{"compound": "bare monoclinic HfO2(-111)", "system": "reaction SiH4 → SiH3* + H* (dissociative adsorption), 1.31 nm² cell", "method": "HSE06-D3(BJ)//r²SCAN+rVV10", "remark": "not checked against measurements", "reactant adsorption energy (negative if bound) [eV]": -0.93, "reaction energy relative to the separated reactants [eV]": -0.94, "ΔE_rxn relative to the separated reactants, best site found [eV]": -1.07}
{"compound": "a-InGaZnO (In:Ga:Zn = 2:3:1)", "system": "O atom (bonded to 1 In and 2 Ga; 3.34 Å from the defect) at interstitial H (charge -1; as a hydroxyl; nearest metals In at 2.3 Å, Ga at 2.5 Å, Ga at 2.6 Å, Ga at 2.7 Å and Zn at 3.0 Å)", "method": "LAK on r²SCAN geometries", "remark": "such values missed their lab check; a learned potential made the glass; metals trap two of the electrons, and in HSE06 such forms are almost never as stable as charge +1; includes a lasting rearrangement of the glass", "¹⁷O QCC (C_Q) [MHz]": 4.53}
{"compound": "rebonded SB steps on clean Si(001)-(2×1)", "system": "reaction C2H2(g) → C2H2* (addition to dangling bonds; one C atom bonds to each site) at two neighbouring rebonded atoms at a step's foot (bare Si and bare Si), 4.73 nm² supercell", "method": "transition-state theory on HSE06-D3(BJ)//r²SCAN+rVV10", "remark": "r2SCAN+rVV10 missed its lab check on barriers; a barrierless path may exist; a higher saddle may lie on the way; a lower path may exist; a structure isn't fully relaxed; the saddle may be that of another motion; the steps were kept buckled, though a level form with spins is lower in some methods; the surface has already gained unpaired spins", "log10 of the rate constant in s⁻¹ from the adsorbed state at 400 °C": -2.2, "log10 of the rate constant in s⁻¹ from the adsorbed state at 600 °C": 1.7, "log10 of the rate constant in s⁻¹ from the adsorbed state at 800 °C": 4.2, "log10 of the rate constant in s⁻¹ from the adsorbed state at 1000 °C": 5.9}
{"compound": "gas-phase ligand exchange Cu(iPr-amd) + SiH2Cl2 → CuH + SiHCl2N(C(CH3)(NCH(CH3)2))(CH(CH3)2)", "system": "iPr-amd: N,N'-diisopropylacetamidinate", "method": "r²SCAN-D4//ωB97X-D3(BJ)", "remark": "not checked against measurements", "ΔHr(T = 298 K) [kJ mol⁻¹]": -25.3}
{"compound": "short-circuited TiN(111)/Al₀.₆₇Sc₀.₃₃N(0001)/TiN(111) capacitor with a wurtzite film and Ti-terminated electrodes", "system": "8 cation planes thick, ordered alloy with zigzag chains of the rarer cation, rock-salt TiN strained to fit the film, abrupt single-domain model, polarized from bottom to top, with one N vacancy in the layer of cation plane 2 from the bottom, one per 55 Å², neutral cell", "method": "r²SCAN+rVV10", "remark": "not checked against measurements; the electrode is strained by up to 5.6%", "ΔE_vac (ref. N₂, 0 K, uncorrected) [eV]": 5.03, "ΔNe (Bader, defect to bottom electrode's own atoms)": 0.24, "electrons transferred from defect to top-electrode atoms (Bader)": 0.00}
{"compound": "Si2N• center near the Si₃N₄/Si(001) interface", "system": "1.6 Å into the amorphous Si3N4 from interface 1, total charge 0, reaction: N-H → bare N + H in a nearby bond", "method": "r²SCAN + harmonic transition-state theory", "remark": "one path at one site in one model; the bonds that change differ from those named; the products have a lower arrangement; only H's modes are counted; no tunnelling; not checked against measurements", "reverse H/D kinetic isotope effect at 125 °C": 1.8, "reverse H/D kinetic isotope effect at 400 °C": 1.6}
{"compound": "O vacancy near the monoclinic-HfO₂(001)/amorphous-SiO₂ interface", "system": "6.0 Å into the amorphous SiO2 from interface 1, total charge 0, reaction: Si-Si + HF → Si-F + H-Si", "method": "r²SCAN+rVV10", "remark": "one path at one site in one model; not checked against measurements", "energy of the reaction-path starting point relative to the neutral site and HF at infinite separation [eV]": -0.43, "ΔETS vs. neutral site + HF(g) [eV]": 1.28, "EFS relative to neutral site + HF(g) [eV]": -1.58}
{"compound": "Ga vacancy near the SiO₂/GaN(11̄00) interface", "system": "4.3 Å into the GaN from interface 2, site bonded to 4 N", "method": "hybrid DFT (HSE06)", "remark": "one site in one model; the defect moves or rebonds away from this site; not converged with the cell's size; this method missed its lab check; includes rebonding", "mass-weighted atomic displacement on charge capture or emission, ΔQ (+3/0) [amu^½ Å]": 14.7}
{"compound": "elementary step *SiH₂Cl → *SiHCl + *H on the Si/Ti-terminated (131) facet of TiSi₂ (C54 structure, a < b < c)", "method": "rev-vdW-DF2", "transition-state Si–H bond length for the bond being broken [Å]": 2.16, "magnitude of the TS imaginary frequency with the slab atoms held fixed [1/cm]": 623, "transition-state net Bader charge of the adsorbate [e]": -0.74, "ZPE correction to Ea,fwd [eV]": -0.08}
{"compound": "am-In₂O₃", "system": "In atom (with a share of the trapped electrons; neighbours O at 2.15, 2.20, 2.21 and 2.29 Å; nearest metal In at 2.78 Å; 3.07 Å from the defect) at interstitial H (charge -1; as a hydroxyl; nearest metals In at 2.5 Å, In at 2.6 Å, In at 2.7 Å, In at 2.9 Å and In at 3.0 Å)", "method": "DFT (r2SCAN)", "remark": "not checked against measurements; a learned potential made the glass; it may ionize in a larger cell; metals trap two of the electrons, and in HSE06 such forms are almost never as stable as charge +1; without the cell's charged background, about 0.2 eV higher per unit of positive charge; with the core hole its sign may differ", "In 1s binding energy shift in the initial-state approximation, relative to the In mean in the pristine film [eV]": 0.34, "initial-state In 1s core-level binding energy shift relative to the same atom in the defect-free structure [eV]": 0.10}
{"compound": "amorphous In-Zn-O with In:Zn = 2:1", "system": "O atom (bonded to 4 In; 2.88 Å from the defect) at interstitial H (charge -1; as H on metal; nearest metals Zn at 1.9 Å, In at 2.0 Å, Zn at 2.1 Å, Zn at 2.8 Å and In at 3.3 Å)", "method": "LAK on r²SCAN geometries", "remark": "such values missed their lab check; a learned potential made the glass; usually not the lowest form at this charge", "¹⁷O QCC (C_Q) [MHz]": 2.35}
{"compound": "amorphous In-Zn-O with In:Zn = 1:2", "system": "In atom (bonded to 5 O and 1 H; to 5 O without the defect; 1.89 Å from the defect) at interstitial H (charge -1; as H on metal; nearest metals Zn at 1.8 Å, In at 1.9 Å, In at 2.3 Å, Zn at 2.8 Å and Zn at 3.2 Å)", "method": "DFT (r2SCAN)", "remark": "not checked against measurements; a learned potential made the glass; usually not the lowest form at this charge; includes a lasting rearrangement of the glass; without the cell's charged background, about 0.2 eV higher per unit of positive charge; with the core hole its sign may differ", "In 1s binding energy shift in the initial-state approximation, relative to the In mean in the pristine film [eV]": 0.06, "initial-state In 1s core-level binding energy shift relative to the same atom in the defect-free structure [eV]": -0.10}
{"compound": "ZrO2", "space_group": "P21/c", "system": "baddeleyite structure, axes a < b < c, β = 99°, in shear on (110) along [00-1], other stresses relaxed", "method": "RPBE", "Cauchy shear stress at 8.8% shear strain [GPa]": 2.67, "Cauchy shear stress at 10.5% shear strain [GPa]": 1.26}
{"compound": "metathesis reaction VCl₄ + Si₂H₆ → VHCl₃ + SiH₃SiH₂Cl in the gas phase", "method": "ωB97X-D3(BJ)", "reaction entropy ΔSr (298 K, 1 bar) [J/(mol K)]": 44.1, "zero-point energy difference (products minus reactants) [kJ mol⁻¹]": -1.9}
{"compound": "W(110) surface with a 1/2 ML (2×1) oxygen overlayer in threefold sites", "system": "Zn atom (in C2H5Zn; bonded to C, and to 3 W of the surface) of the adsorbed product of the step ZnEt2 → ZnEt* + Et*, 0.88 nm⁻² coverage", "method": "RPBE ΔSCF on r²SCAN+rVV10 geometries", "remark": "not checked against measurements; the product may have lower forms", "work-function-corrected Zn 2p3/2 core-level shift relative to Zn bonded to 2 C in gaseous ZnEt2 (adsorbate-free surface Φ added) [eV]": -2.03}
{"compound": "4H-silicon carbide", "system": "defect pair of silicon-site aluminum and silicon-site boron, 4H polytype, charge -1, spin 1/2, on the hexagonal site of Si and the quasi-cubic site of Si, about Cs symmetry, nucleus: C with 4 Si at 1.88 to 1.90 Å, 2.94 Å from the atom with the most spin, mean of 2 alike", "method": "hybrid DFT (HSE06)", "isotropic ¹³C hyperfine coupling constant [MHz]": 15.1, "b(¹³C) (where A∥ = a + 2b) [MHz]": 5.11, "N↑ − N↓ in the atom's Voronoi cell [electrons]": 0.046, "atomic s spin population ρs (PAW sphere) [electrons]": 0.003, "PAW-sphere p spin population of the atom [electrons]": 0.027}
{"compound": "zinc blende Si₀.₅Ge₀.₅", "system": "silicon-site niobium, ordered phase of the alloy, minimum-energy defect configuration at each q", "method": "DD-r²SCAN", "remark": "not checked against measurements", "trap level Et − Ev (1-/0) [eV]": 0.38, "∂(ε(0/-1) − E_VBM)/∂P [meV/GPa]": 3, "linear pressure coefficient of E_CBM − ε(0/-1) [meV/GPa]": -20}
{"compound": "ordered Hf₀.₅Zr₀.₅O₂", "space_group": "Pc, No. 7", "system": "defect pair of hafnium-site tantalum and a vacant oxygen site, +3 charge state, polar o-phase, Hf and Zr ordered on alternate (001) planes, O site with O–Hf = 2.13–2.25 Å (×2) and O–Zr = 2.13–2.26 Å (×2)", "method": "DFT (r2SCAN)", "q_Bader(Hf) for one atom 3.1 Å from the defect center [e]": 2.65, "q_Bader(Zr) for one atom 3.1 Å from the defect center [e]": 2.63, "q_Bader(O) for one atom 3.4 Å from the defect center [e]": -1.32, "q_Bader(O) for one atom 3.5 Å from the defect center [e]": -1.37, "q_Bader(O) for one atom 4.1 Å from the defect center [e]": -1.31, "q_Bader(O) for one atom 4.2 Å from the defect center [e]": -1.31}
{"compound": "protonolysis channel of the gas-phase RhCl(CO)₂ + CH₃C(O)OH reaction leading to Rh(CH₃C(O)O)(CO)₂ + HCl", "method": "ωB97M-V//ωB97X-D3(BJ)", "remark": "this method missed its lab check on transition metals' reaction enthalpies", "ΔHr(T = 298 K) [kJ mol⁻¹]": -40.0, "free enthalpy of reaction ΔrG at 100 °C and 1 bar [kJ mol⁻¹]": -22.7, "free enthalpy of reaction ΔrG at 200 °C and 1 bar [kJ mol⁻¹]": -18.0, "free enthalpy of reaction ΔrG at 300 °C and 1 bar [kJ mol⁻¹]": -13.3, "free enthalpy of reaction ΔrG at 400 °C and 1 bar [kJ mol⁻¹]": -8.7}
{"compound": "an O vacancy near the interface of amorphous HfO2 on amorphous Al2O3", "system": "3.0 Å into the amorphous Al2O3 from interface 1, at a site bonded to 3 Al", "method": "hybrid DFT (HSE06)", "remark": "one site in one model", "net spin polarization N↑ − N↓ in charge state +1 [μ_B]": 1, "shortest Al···Al separation across the vacancy, charge state +1 [Å]": 3.27, "largest atomic Hirshfeld spin population, on Al, charge state +1 [μ_B]": 0.47}
{"compound": "beta-Ga2O3", "space_group": "C2/m", "system": "Ge on Ga's site next to Zn on Ga's site, charge +1, spin 1/2, on the Ga site with 4 O at a mean 1.84 Å and the Ga site with 4 O at a mean 1.84 Å, about C1 symmetry, nucleus: Ga with 6 O at 1.93 to 2.07 Å, 2.03 Å from the atom with the most spin", "method": "r²SCAN on HSE06 geometries", "N↑ − N↓ in the atom's Voronoi cell [electrons]": -0.006}
{"compound": "a-InGaZnO (In:Ga:Zn = 10:1:1)", "system": "O atom (bonded to 3 In and 1 Ga; to 2 In and 1 Ga without the defect; 3.19 Å from the defect) at an O vacancy with one H 2.6 Å away (charge -1; as H on metal; the missing O was bonded to 3 In; the metals nearest to the vacant site are In at 1.9 Å, In at 2.2 Å, In at 2.3 Å, In at 2.9 Å and Zn at 3.2 Å)", "method": "DFT (r2SCAN)", "remark": "such values missed their lab check; a learned potential made the glass; it may ionize in a larger cell; metals trap two of the electrons, and in HSE06 such forms are almost never as stable as charge +1", "¹⁷O QCC (C_Q) [MHz]": -4.58, "EFG asymmetry parameter η": 0.86}
{"compound": "amorphous In-Ga-Zn oxide (In:Ga:Zn = 3:2:1)", "system": "O atom (neighbours Ga at 1.85 Å (which has 4 O), In at 2.19 Å (6 O), In at 2.22 Å (4 O); 3.24 Å from the defect) at an O vacancy (charge 0; the missing O was bonded to 3 In and 1 Zn; nearest metals In at 1.9 Å, Zn at 1.9 Å, In at 2.1 Å, In at 3.2 Å and Zn at 3.5 Å), 1 eV broadening, energy scale calibrated to ZnO's measured peak", "method": "LAK with a full core hole on r²SCAN geometries", "remark": "not checked against measurements; a learned potential made the glass; it may ionize in a larger cell", "O K-edge σ_abs at peak 1 of 3 [Mb]": 0.94, "σ_abs at O K-edge peak 2 of 3 [Mb]": 0.86, "maximum cross-section of the 3rd of 3 peaks in the O K-edge absorption spectrum [Mb]": 0.42}
{"compound": "zirconium nitride (ZrN)", "space_group": "Fm3̄m, No. 225", "system": "under negative hydrostatic pressure", "method": "DFT (r2SCAN)", "three times the bulk modulus (3B) [GPa]": 787}
{"compound": "diamond (carbon)", "system": "defect pair of arsenic at a substitutional site and nitrogen at a substitutional site, charge +1, spin 1/2, about Cs symmetry, nucleus: C with 4 C at 1.53 to 1.55 Å, 2.33 Å from the atom with the most spin, mean of 2 alike", "method": "hybrid DFT (HSE06)", "¹³C hyperfine A-tensor eigenvalue closest to zero [MHz]": 36.0, "intermediate-magnitude principal value of the ¹³C hyperfine tensor [MHz]": 36.3, "¹³C hyperfine principal value Azz (largest in magnitude) [MHz]": 47.5, "part of the ¹³C hyperfine constant a_iso due to core-electron spin polarization [MHz]": -2.91}
{"compound": "a-InGaZnO (In:Ga:Zn = 5:1:3)", "system": "In atom (bonded to 5 O and 1 H; to 5 O without the defect; 2.27 Å from the defect) at interstitial H (charge -1; as H on metal; nearest metals Zn at 1.7 Å, Zn at 1.9 Å, In at 2.3 Å, Ga at 2.4 Å and Zn at 3.1 Å)", "method": "HSE06 on r²SCAN geometries", "remark": "such values missed their lab check, which had only other elements; a learned potential made the glass; usually not the lowest form at this charge", "¹¹⁵In C_Q [MHz]": -83}
{"compound": "amorphous Ga-Zn-O with Ga:Zn = 1:5", "system": "Zn atom (bonded to 4 O; 3.54 Å from the defect) at interstitial H (charge -1; as a hydroxyl; nearest metals Zn at 2.4 Å, Zn at 2.6 Å, Zn at 2.7 Å, Zn at 2.7 Å and Zn at 2.7 Å)", "method": "DFT (r2SCAN)", "remark": "not checked against measurements; a learned potential made the glass; metals trap two of the electrons, and in HSE06 such forms are almost never as stable as charge +1; includes a lasting rearrangement of the glass; without the cell's charged background, about 0.2 eV higher per unit of positive charge; with the core hole its sign may differ", "Zn 1s binding energy shift in the initial-state approximation, relative to the Zn mean in the pristine film [eV]": 0.19, "initial-state Zn 1s core-level binding energy shift relative to the same atom in the defect-free structure [eV]": -0.03}
{"compound": "ScAl7N8", "space_group": "Cm", "system": "Ag on Al's site, an ordered alloy, on the 2a site with 4 N neighbours at a mean 1.91 Å", "method": "hybrid DFT (HSE06)", "free-to-bound emission linewidth at 300 K (electron capture in charge state -1) [eV]": 0.52}
{"compound": "anatase titanium dioxide", "system": "titanium-site nickel, charge -2, spin 1, about D2d symmetry, nucleus: O with 2 Ti at 1.83 to 1.91 Å and 1 Ni at 2.01 Å, 2.01 Å from the atom with the most spin, mean of 4 alike", "method": "r²SCAN on HSE06 geometries", "¹⁷O quadrupolar coupling constant CQ [MHz]": -1.29, "N↑ − N↓ in the atom's Voronoi cell [electrons]": 0.034}
{"compound": "amorphous In-Zn-O with In:Zn = 1:5", "system": "Zn atom (with a share of the trapped electrons; neighbours O at 1.95, 2.02 and 2.02 Å; nearest metal In at 2.55 Å; 4.16 Å from the defect) at interstitial H (charge -1; as a hydroxyl; nearest metals Zn at 2.4 Å, Zn at 2.4 Å, Zn at 2.7 Å, Zn at 2.7 Å and Zn at 3.0 Å)", "method": "HSE06 on r²SCAN geometries", "remark": "such values missed their lab check; a learned potential made the glass; it may ionize in a larger cell; metals trap two of the electrons, and in HSE06 such forms are almost never as stable as charge +1; includes a lasting rearrangement of the glass", "C_Q(⁶⁷Zn) [MHz]": 21.9, "EFG asymmetry parameter η": 0.18}
{"compound": "cubic yttrium oxide", "system": "yttrium-site copper, yttrium site having 6 oxygen neighbours, mean distance 2.28 Å, excess of spin-up over spin-down worth 1 μB at charge +1 and 2 μB at charge 0, charge +1 relaxed to a metastable form", "method": "DFT (r2SCAN)", "remark": "may be a broken-symmetry spin state; the host also self-traps holes; from an extrapolated curve; such barriers missed their lab check, and real ones can be far lower", "classical barrier to hole trapping by the defect in charge state 0, from configuration-coordinate curves [eV]": 0.10, "Marcus-theory energy barrier to hole capture, initial charge 0 [eV]": 0.11}
{"compound": "β-Si₃N₄(0001) with surface densities of 6.0 nm⁻² for OH and 6.0 nm⁻² for NH", "system": "band of the antisymmetric Hf-N stretch of N bonded to two C and Hf (mixed with the rock of CH3 bonded to N; symmetric N-C stretch of CH3 bonded to N; 2 modes per cell) at the reacting site after the step O-H* + Hf(NMe2)4 → O-Hf(NMe2)3* + HNMe2, 1.5 nm² surface cell", "method": "rev-vdW-DF2", "remark": "not checked against measurements; the product may have lower forms", "infrared band strength per cell for out-of-plane polarisation [km/mol]": 0.4}